Within r2SCAN-D4//ωB97X-D3(BJ), gaseous Mo(CO)(N2)⁻ (quartet, anion of: carbonyl(dinitrogen)molybdenum) (remark: a ground state's spin is unsure) is found to have a ΔE_elec(sextet − quartet) of 0.63 eV.

An O atom (bonded to 1 Ga and 2 Zn; to 1 Ga and 3 Zn without the defect; 2.98 Å from the defect) at interstitial H (charge -1; as H on metal; nearest metals Ga at 1.6 Å, In at 2.1 Å, Zn at 2.6 Å, Zn at 3.2 Å and Zn at 3.3 Å) in non-crystalline InGaZnO4 formed by cooling at 3 kelvin per picosecond was studied in r²SCAN (remark: not checked against measurements; a learned potential made the glass; usually not the lowest form at this charge; includes a lasting rearrangement of the glass; without the cell's charged background, about 0.2 eV higher per unit of positive charge; with the core hole its sign may differ), where its initial-state oxygen 1s core-electron binding energy minus its mean value in the film without defects equals -0.30 eV and its defect-induced initial-state shift in the O 1s binding energy of the same atom equals -0.32 eV.

Within r2SCAN + spin-orbit coupling + Boltzmann transport with a constant relaxation time, Hf3P2 in Pnma (r2SCAN structure, axes b < c < a) (remark: the same calculation in r2SCAN missed its lab check on Hall coefficients for a constant mean free path) is found to have an ordinary R_H at 295 K (H ∥ a, low-field limit, negative if electron-like) of -14.6 ×10⁻¹⁰ m³/C, an ordinary low-field Hall coefficient R_H for B ∥ b at 295 K (negative for electrons) of -40.6 ×10⁻¹⁰ m³/C, an ordinary Hall coefficient R_0 in the low-field limit (T = 295 K, H ∥ c, negative for electrons) of -6.00 ×10⁻¹⁰ m³/C and an orientationally averaged weak-field ordinary Hall coefficient at 295 K of -20.4 ×10⁻¹⁰ m³/C.

a regular O atom near the interface of amorphous Al2O3 on amorphous In3GaZn2O8 (3.9 Å into the amorphous In3GaZn2O8 from interface 1, total charge +1, reaction: O-H → H on another O, sought towards the channel's middle) was studied in r2SCAN + harmonic transition-state theory (remark: one path at one site in one model; may include a change elsewhere in the stack; the products have a lower arrangement; only H's modes are counted, with one too many at the saddle; no tunnelling; not checked against measurements), where its ratio of reverse rate constants for H and D, k_r(H)/k_r(D), at 125 °C equals 1.0 and its ratio of reverse rate constants for H and D, k_r(H)/k_r(D), at 400 °C equals 1.0.

Within B2GP-PLYP-D3(BJ)//ωB97X-D3(BJ), gaseous Zn(OH)(iPr-amd) (name: (N,N'-diisopropylacetamidinato)(hydroxo)zinc) (remark: not checked against measurements; the ion is at best metastable; a dipole-bound anion wouldn't show in this basis) is found to have an EA_ad of -0.24 eV.

Within ωB97X-D3(BJ), the transition state of the gas-phase reaction HfCp2Cl2 + Si(OH)3(Si(OH)3) → Hf(Si(OH)3)Cp2Cl + SiCl(OH)3 (singlet path; second reactant: a molecular model of an oxygen vacancy, which is an Si-Si bond; surface modeled: silica) (remark: another of the model's groups binds in the highest saddle, which may lie too low) is found to have an interatomic distance R(Si-Cl) of the incipient bond of 2.09 Å and a MBO(Si···Cl) for the bond being formed of 1.01.

Within ωB97X-D3(BJ), gaseous NbH5⁺ (doublet, rearranged, cation of: niobium pentahydride) is found to have a ZPE correction of 0.991 eV, a lowest normal-mode frequency (harmonic) of 311 cm-1 and a maximum harmonic wavenumber ν̃_max of 2748 cm-1.

Within r2SCAN on r2SCAN+rVV10 geometries, S-site-doped 2H-WS2 (P63/mmc) with an atomic ratio P/(S + P) of 1% (3.7×10²⁰ cm⁻³) (bulk layered crystal, periodic array of neutral dopants, at the undoped r2SCAN+rVV10 lattice, no spin-orbit coupling) (remark: not checked against measurements) is found to have a doping-induced valence band edge shift (aligned at the host cores) of 0.052 eV, a VBM spectral weight of 96 %, a P character of the VBM of 2.0 %, a CBM energy of the doped crystal relative to the pristine CBM, after alignment at the host cores of 0.015 eV, an unfolded weight at the conduction band edge E_c of 99 % and a P contribution to the conduction band minimum of 0.1 %.

Within ωB97M-V//ωB97X-D3(BJ), the gas-phase dissociation AlMeBr⁺ → AlBr + CH3⁺ (remark: not checked against measurements) is found to have a dissociation energy D_0 of 4.35 eV.

The Cl_Cu-H_i pair in Cu in Fm-3m (108-site supercell, 3.11 Å apart, sharing 3 host neighbours, H beside 6 Cu) was studied in PBEsol on rescaled r2SCAN geometries (remark: not checked against measurements), where its binding energy of the complex (positive if association is favoured) equals 0.037 eV.

Within B2GP-PLYP-D3(BJ)//ωB97X-D3(BJ), the dipolar dissociation (DD) channel e⁻ + SiCl(OH)3 → [OH]⁻ + [SiCl(OH)2]⁺ + e⁻ (gas phase) (remark: not checked against measurements) is found to have a thermodynamic threshold (T = 0 K) of 11.08 eV.

Within LAK ΔSCF on r2SCAN geometries, an O atom (neighbours In at 2.06 Å (which has 5 O), In at 2.26 Å (6 O), In at 2.33 Å (6 O), In at 2.37 Å (6 O)) in In2O3 with an amorphous structure (defect-free, quenched sample 3) (remark: not checked against measurements; a learned potential made the glass) is found to have a core-electron binding energy shift ΔCEBE of O 1s from the O mean in the defect-free film of 0.01 eV.

Within optB88-vdW//rev-vdW-DF2, atomic Ta adsorbed on N-terminated ε-TaN(10-11) (remark: the same calculation in rev-vdW-DF2 missed its lab check) is found to have a ΔE_f (reference: Ta(s)) of 1.56 eV.

Within scalar-relativistic CCSD(T), the aluminum–vanadium neutral-atom pair in isolation (lowest electronic state found, classical scattering by the repulsive part of the potential, by centre-of-mass energy) (remark: not checked against measurements) is found to have a σ_m at 100 eV of 3.09 Å², a σ_m at 300 eV of 1.75 Å², a σ_m at 1000 eV of 0.772 Å² and a σ_m at 3000 eV of 0.347 Å².

Within r2SCAN+rVV10, the reaction Si-N + H2O → Si-OH + H-N of one molecule with one Si-N bond in amorphous SiOCN with 11 at.% H (Si40O40N18C10H14 model) (at one 1.76 Å bond picked as typical, with the attacked Si bonded to 2 O and 2 N, and the leaving N to 3 Si at angles of 119° and 124° to the bond, with the molecule beside it, before it reacts) (remark: the glass is a bond-switching model) is found to have a Bader charge on Si at the site of attack of 3.19 e, a leaving N Bader charge of -2.31 e, a Bader charge of the oxygen from the molecule of -1.25 e and a Bader charge of the transferred hydrogen of 0.63 e.

As_N in alpha-Si3N4 (on the 6c site with 3 Si neighbours at a mean 1.73 Å) was studied in G0W0 from r2SCAN + r2SCAN relaxation energies (remark: a charge may not be stable; an unsure finite-size correction; the carriers may be the host's own; the host's gap may be too narrow; not converged with the cell's size; not checked against measurements), where its (2+/4+) CTL above the VBM equals 0.04 eV.

an extra Na atom in amorphous W2N (relaxed from the largest voids, mean over sites) was studied in PBEsol on r2SCAN geometries (remark: the same calculation in r2SCAN missed its lab check; a learned potential made the glass; other atoms move most in some hops; single hops understate the barrier to diffusion), where its lowest single-hop migration barrier equals 1.75 eV and its insertion energy at the transition state of the easiest hop, with respect to bulk Na equals 2.63 eV.

Within transition-state theory on ωB97M(2)//PBE0-D3(BJ) with Lindemann falloff, the gas-phase reaction Si(CH3)3(OC(CF3)(CHC(CF3)(O))) → Si(CH2)(CH3)(OC(CF3)(CHC(CF3)(O))) + CH4 (remark: the same calculation in ωB97M-V missed its lab check on main-group rates) is found to have a log10 of the rate coefficient in s⁻¹ at 300 °C with N2 as bath gas at 100 Pa of -20.0.

Within HISS, C_i in β-Ga2O3 in C2/m (net spin 1 μB at charge -1 and 0 μB at charge -2) (remark: the host also self-traps holes; such values missed their lab check) is found to have a vertical emission energy for radiative hole capture at charge state -2 of 3.10 eV.

the reaction Al(EtCp)Cl2* → Al(EtCp)Cl* + Cl* on Al/Ir-terminated IrAl(110) was studied in rev-vdW-DF2 (remark: this method missed its lab check), where its reaction barrier measured from the adsorbed reactant equals 0.43 eV and its E_TS − E(gas-phase reactant) equals -2.75 eV.

Within ωB97M-V//ωB97X-D3(BJ), gaseous SiEtCl3 (name: trichloro(ethyl)silane) (remark: not checked against measurements) is found to have an IE_v of 11.11 eV, an adiabatic ionisation potential (AIP) of 10.13 eV and an anion VDE of 2.43 eV.

Within G0W0 from r2SCAN + r2SCAN+rVV10 relaxation energies, I_Se in GeAsSe in Pnna (remark: not converged with the cell's size; not checked against measurements) is found to have a (-/+) CTL above the VBM of 1.70 eV.

Within r²SCAN, P on the Ru site at the Σ3 (112)[1-10] symmetric tilt grain boundary of CsCl-type RuAl (4.59 solute atoms per nm²) (remark: the solute changed the boundary's structure) is found to have a closest P-Ru approach of 2.30 Å, a closest P-Al approach of 2.65 Å and a solute-induced expansion normal to the boundary (relative to the clean boundary) of 0.09 Å.

Within rev-vdW-DF2 with spin-orbit coupling, 6L-MoS2 in the AbA–BcB–CaC–AbA–BcB–CaC stacking configuration (sites lettered from the bottom, anions in capitals) (remark: not checked against measurements) is found to have a vacuum-aligned VBM at Γ (upper-side vacuum) of -5.618 eV, a layer 1 character of the valence-band maximum (bottom layer = 1) of 0.00 %, a layer 2 character of the valence-band maximum (bottom layer = 1) of 1 %, a layer 3 character of the valence-band maximum (bottom layer = 1) of 7 %, a layer 4 character of the valence-band maximum (bottom layer = 1) of 28 % and a layer 5 character of the valence-band maximum (bottom layer = 1) of 46 %.